DFT results

Q: What does DFT-PBEsol give for Cu4Hg2SnGeS8 in #38?
A: The energy of mixing ΔE_mix (reference states: Cu2HgSnS4 and Cu2HgGeS4, both in space group I-42m) is 4.489 meV/atom.